Simulation summary

HSE06 run on La3Ga3Al8 in Immm, Si substituting for Ga (10-fold site), 1 in 9 finished: density of states within about 0.4 eV of the Fermi level = 0.297 states/eV per atom
r2SCAN run on calcium yttrium sulfide CaYS2 in C2/m, No. 12 finished: density of states within about 0.4 eV of the Fermi level = 0.341 states/eV per atom, shear modulus (Hill average) = 52.66 GPa, Young's modulus (Hill average) = 129.2 GPa, Poisson's ratio (Hill average) = 0.226, longitudinal speed of sound in a polycrystal = 6.372 km/s, transverse speed of sound in a polycrystal = 3.790 km/s
r2SCAN run on niobium gallium carbide Nb4GaC3 in P63/mmc, No. 194, P_{C} (site 1 of 2), with 16.7% phosphorus finished: density of states within about 0.4 eV of the Fermi level = 0.382 states/eV per atom
BEEF-vdW run on 3R-niobium diselenide in R3m, No. 160, Cl_{Se} (site 1 of 2), 1 out of 32 (remark: doubtful: the cells may differ in a second way, such as a distortion that only some of them made, so their differences needn't come from the stated change) finished: density of states within about 0.4 eV of the Fermi level = 0.671 states/eV per atom
r2SCAN+D3(BJ) run on CuTiGe in I4/mmm finished: density of states within about 0.4 eV of the Fermi level = 0.389 states/eV per atom
r2SCAN run on lanthanum zinc carbide LaZnC in C2/m, No. 12, Mg_{Zn}, 1 out of 8 finished: density of states within about 0.4 eV of the Fermi level = 0.650 states/eV per atom
N12 run on L12 Fe3Ge, As_{Ge}, 1 out of 8 finished: density of states within about 0.4 eV of the Fermi level = 1.030 states/eV per atom, spin polarisation near the Fermi level = -52.25 %, largest spin moment on one atom = 2.058 μB
PBEsol run on Sc2CoAl4Ge2 in I4/mmm, In substituting for Ge, 1 in 8 finished: density of states within about 0.4 eV of the Fermi level = 0.321 states/eV per atom
PBEsol run on YbIr2 intermetallic in Fd-3m, No. 227 (remark: doubtful: two programs disagree under PBEsol) finished: density of states within about 0.4 eV of the Fermi level = 4.447 states/eV per atom
PBEsol run on delta-Pd2Al3 in P-3m1, Ta substituting for Al (6-fold site), 1 in 27 finished: density of states within about 0.4 eV of the Fermi level = 0.260 states/eV per atom
LDA run on FeCo2Al4 intermetallic in I4/mmm, No. 139 finished: density of states within about 0.4 eV of the Fermi level = 0.507 states/eV per atom, largest spin moment on one atom = 0.002 μB
r2SCAN+rVV10 run on Hf4PdCu in Cmmm, Zn substituting for Cu, 1 in 6 finished: density of states within about 0.4 eV of the Fermi level = 0.582 states/eV per atom
optB88-vdW run on Sc4SbS2 in P21/m, No. 11 finished: density of states within about 0.4 eV of the Fermi level = 0.623 states/eV per atom
r2SCAN run on HfVMn4 intermetallic in F-43m, No. 216, Zr_{Hf}, 1 out of 4 (remark: doubtful) finished: density of states within about 0.4 eV of the Fermi level = 0.794 states/eV per atom, spin polarisation near the Fermi level = 23.97 %, net spin moment of the cell = 22.13 μB, largest spin moment on one atom = 2.360 μB
PBEsol run on La6Ge3I5 in P-1, Cl substituting for I (site 2 of 3), 1 in 10 finished: density of states within about 0.4 eV of the Fermi level = 0.271 states/eV per atom
r2SCAN run on Ti2Rh intermetallic in I4/mmm, No. 139, Nb_{Ti}, with 10% niobium finished: density of states within about 0.4 eV of the Fermi level = 0.564 states/eV per atom